Calculations on substitutional Al on the Ru site at the Σ3 (112)[1-10] symmetric tilt grain boundary of CsCl-type RuAl (antisite coverage of 1 atom per 0.87 nm²) with RPBE (remark: not checked against measurements) yield a min E$_{seg}$ vs. substitutional solute in bulk RuAl (E$_{seg}$ < 0: segregation favored) of -0.64 eV.